DFT results

Q: What does r2SCAN+rVV10 give for the reaction C4H7O* + H2O → C4H8O + OH* at a full inhibitor layer of butanoic acid (bound by nPrCOOH → C4H7O* + O* + ½ H2; 4.0 per nm²) on bare W(110) surface (1.48 nm² cell)?
A: The d$_{TS}$(H–C) of the bond formed in the reaction is 1.60 Å, the O–H separation at the saddle point for the bond that breaks is 1.13 Å, the C-W interatomic distance at the TS geometry (min. of 3 bonds broken in the reaction) is 2.19 Å, the longest carbon–tungsten distance in the transition state among the 3 such bonds broken in the reaction is 2.78 Å, the O-W interatomic distance at the TS geometry (min. of 3 bonds broken in the reaction) is 2.14 Å and the longest oxygen–tungsten distance in the transition state among the 3 such bonds broken in the reaction is 2.40 Å.